* amorphous form of InGaZnO4, Zn atom (bonded to 4 O; 3.76 Å from the defect) at interstitial H (charge -1; as a hydroxyl; nearest metals Zn at 2.3 Å, In at 2.4 Å, Zn at 2.4 Å, Zn at 2.5 Å and Zn at 2.8 Å): r2SCAN (remark: such values missed their lab check; a learned potential made the glass; it may ionize in a larger cell; metals trap two of the electrons, and in HSE06 such forms are almost never as stable as charge +1; includes a lasting rearrangement of the glass; the sign means little, as η is near 1) QCC C_Q for Zn-67 25.1 MHz, quadrupolar asymmetry parameter ηQ 0.99